Q: What does HISS give for a rhodium atom occupying an indium lattice site (RhIn) in indium phosphide (net spin 1 μB at charge +1 and 2 μB at charge 0) (remark: the spin is unsure; from an extrapolated curve; such barriers missed their lab check, and real ones can be far lower)?
A: The classical thermal barrier for electron capture from the 1D configuration-coordinate model, starting charge state +1 is 1.00 eV and the ΔEb for hole capture, q = 0 (classical, from potential energy curves along the configuration coordinate) is 0.10 eV.

Task: estimate the r2SCAN+rVV10 result for the removal of one surface atom as Pd(g) on adsorbate-free Pd(100) (1.21 nm² cell) (remark: not checked against measurements; an upper bound; its electronic state is in doubt; r2SCAN+rVV10's magnetism here may be an artefact).
Answer: lowest-energy removal cost among the sites examined, any ligands taken off the surface 5.07 eV

Q: What does HSE give for an yttrium–chlorine defect pair (YZr–ClO) in baddeleyite (zirconia) (charge -1, spin 1/2, on the O site with 3 Zr at a mean 2.09 Å, about C1 symmetry, nucleus: Zr with 6 O at 2.09 to 2.29 Å and 1 Cl at 2.46 Å, with the most spin) (remark: hardly checked against measurements for such a metal; much of the isotropic part may be the PAW potential's error; the isotropic part is numerically unsure by about 3 MHz; the orbital term is left out, and may be large; the isotropic part lacks core polarization)?
A: The ⁹¹Zr principal hyperfine coupling constant of smallest magnitude is 40.0 MHz, the ⁹¹Zr hyperfine interaction tensor eigenvalue of second-largest magnitude is 60.3 MHz and the A(⁹¹Zr) principal value (largest in magnitude) is 81.0 MHz.

Task: estimate the r2SCAN + transition-state theory with a kT/h prefactor result for a regular Hf–O bond near the HfO2/GaN(0001) interface (1.4 Å into the amorphous HfO2 from interface 1, the Ga face, (0001), of GaN against HfO2, total charge 0, reaction: among the atoms of Hf-O + H2, a step that breaks H-H and forms O-H, Hf-H and Hf-H) (remark: one path at one site in one model; a more direct path may be much lower; not checked against measurements).
Answer: log₁₀ of the forward reaction rate (s⁻¹) including zero-point energy at 125 °C 1.8, log₁₀ of the forward reaction rate (s⁻¹) including zero-point energy at 400 °C 6.6, log10 of the reverse-reaction rate per second with zero-point vibrational energy correction, 125 °C 1.9 and log10 of the reverse-reaction rate per second with zero-point vibrational energy correction, 400 °C 6.7

Task: estimate the binary-encounter-Bethe (BEB) theory on G0W0 levels//ωB97X-D3(BJ) result for gaseous Al(C5Me5)Me (name: methyl(pentamethylcyclopentadienyl)aluminium) (remark: not checked against measurements).
Answer: total electron ionization cross section at 50 eV 33.0 Å², total electron ionization cross section at 70 eV 34.1 Å², total electron ionization cross section at 100 eV 32.6 Å², total electron ionization cross section at 200 eV 25.2 Å², total electron ionization cross section at 500 eV 14.4 Å² and total electron ionization cross section at 1000 eV 8.68 Å²

Q: What does ωB97M(2) with measured sublimation enthalpies and rev-vdW-DF2's formation energy of the solid give for the reaction 2 Ni(iPr-amd)2(g) + 5 Al(CH3)3(g) → Ni2Al3(s) + 2 Al(iPr-amd)(CH3)2(g) + 2 CH3CHCH2(g) + 2 CH3CCH(g) + 2 CH3CN(g) + 2 CH2NH(g) + 4 C2H2(g) + 23/2 H2(g) + CH4(g) (iPr-amd: N,N'-diisopropylacetamidinate) (remark: the same calculation in ωB97M-V missed its lab check)?
A: The enthalpy change of the reaction at 298 K is 13.26 eV.

Q: What does transition-state theory on RPBE with PBEsol's prefactor give for a single Hf adatom at a close-packed step of Nb(110) (remark: the same calculation in r2SCAN+rVV10 missed its lab check on barriers; the slab's magnetism may be an artefact)?
A: The per-path rate constant for hopping along the foot of the step at 25 °C is 4.8e+06 s⁻¹, the per-path rate constant for hopping along the foot of the step at 100 °C is 6.2e+07 s⁻¹, the per-path rate constant for hopping along the foot of the step at 250 °C is 1.1e+09 s⁻¹ and the per-path rate constant for hopping along the foot of the step at 400 °C is 5.8e+09 s⁻¹.

Q: What does G0W0@ωB97X-D3(BJ)//ωB97X-D3(BJ) give for gaseous WO2F (name: fluorodioxotungsten) (remark: not checked against measurements)?
A: The BE of occupied level 1 (levels counted from the highest, degeneracies grouped) is 10.3 eV, the BE of occupied level 2 (levels counted from the highest, degeneracies grouped) is 12.0 eV, the BE of occupied level 3 (levels counted from the highest, degeneracies grouped) is 13.0 eV, the BE of occupied level 4 (levels counted from the highest, degeneracies grouped) is 13.3 eV, the BE of occupied level 5 (levels counted from the highest, degeneracies grouped) is 13.9 eV and the BE of occupied level 6 (levels counted from the highest, degeneracies grouped) is 14.3 eV.

Q: What does HISS give for O vacancy in the vicinity of the a-InGaZn4O7/a-HfO2 interface (5.4 Å into the amorphous HfO2 from interface 1, total charge +2, reaction: H in the O vacancy + H on a nearby anion → the vacancy + H2) (remark: one path at one site in one model; the vacancy has moved by the end; not checked against measurements)?
A: The ETS − EFS is 0.41 eV and the reaction energy ΔEr (EFS − EIS) is 0.98 eV.

Task: estimate the r²SCAN result for a self-supporting film (orientation (110), thickness 0.42 nm) of OsAl intermetallic in Pm-3m (2 atomic layers, 300 K, current along [001]) (remark: not checked against measurements).
Answer: Sharvin conductance per unit width 8.22 G₀/nm, ballistic conductance per unit area 1.50 ×10¹⁵ S/m², ballistic conductance per unit area normalised by its bulk value 1.20 and fraction of bulk conductivity at the same constant scattering time 0.942

Task: estimate the r²SCAN result for an O atom (bonded to 2 In and 1 Zn at 1.98 to 2.06 Å) in amorphous indium gallium zinc oxide with an atomic ratio of In:Ga:Zn = 5:1:6 (defect-free, quenched sample 5) (remark: such values missed their lab check; a learned potential made the glass).
Answer: oxygen-17 quadrupolar coupling C_Q 4.33 MHz and quadrupole asymmetry parameter η 0.84

Task: estimate the r2SCAN+rVV10 result for the reaction SbH* → Sb* + H* (decomposition of an adsorbed fragment; the group's H moves to a surface Ge atom that is bonded to its site) bridging neighbouring atoms of two dimers in one row (Ge and Ge) on otherwise clean Si(001)-2×1 with a top layer of Ge (2.36 nm² cell) (remark: this method missed its lab check on barriers; a state with two lone dangling bonds may have a lower, spin-polarized form).
Answer: Ea 0.68 eV and Ea (reverse) 0.92 eV